Calculated properties

When Te on As's site at the As core of the Lomer edge dislocation in GaAs (F-43m) (Burgers vector 1/2⟨110⟩, line along ⟨110⟩, glide plane (001), core structure: 5/7 ring, one defect per 16.0 Å of line) is calculated with HSE06 on r²SCAN geometries (remark: not checked against measurements; the crystal between the cell's cores is strongly sheared), the stable q (core site, E$_{F}$ 47% of the way from VBM to CBM) is 1 e and the thermodynamically stable defect charge state in bulk, E$_{F}$ at 47% of the band gap above the VBM is 1 e. We ran DD-PBE0 on r²SCAN geometries on an extra La atom in amorphous HfO2 (Fermi level at mid-gap) (remark: not checked against measurements; a learned potential made the glass) and found that its preferred charge state is 3 e. When magnesium interstitial in amorphous CaMgSi$_{2}$O$_{6}$ (electron chemical potential at midgap) is calculated with DFT (r2SCAN) (remark: not checked against measurements; a learned potential made the glass), the preferred charge state is 2 e. We ran HSE06 on r²SCAN geometries on S on P's site at the perfect screw dislocation in InP (F-43m) (Burgers vector 1/2⟨110⟩, line along ⟨110⟩, core structure: glide set, reconstructed with a double period, one defect per 16.7 Å of line) (remark: not checked against measurements) and found that its thermodynamically stable defect charge state at the core, midgap Fermi level is 1 e, its equilibrium charge state q in the bulk for E$_{F}$ = E$_{VBM}$ + E$_{g}$/2 is 1 e and its +1/-1 charge-state transition energy at the dislocation core, referenced to the bulk valence band edge is 1.09 eV.